Computed values

formula & case & theory & remark & XPS chemical shift of N 1s vs. N bonded to 3 H in NH3(g) [eV] & N 1s initial-state shift vs. N bound to 3 H in NH3(g) [eV] & final-state contribution to the N 1s core-level shift relative to N bonded to 3 H in gas-phase NH3 [eV] \\
\hline
(101) face of alpha-cristobalite SiO2 carrying 4.9 hydroxyls per square nanometre as single silanols & N atom (in BClH2N; bonded to 2 H and B; accepting an H bond from O, donating an H bond to O) of the adsorbed product of the step O-BCl2* + NH3 → O-BCl(NH2)* + HCl (earlier: BCl3 binds at O-H and loses Cl as HCl), coverage 0.61 per nm² & r²SCAN ΔSCF on r²SCAN+rVV10 geometries & not checked against measurements; the product may have lower forms & -0.43 & 1.29 & -1.72 \\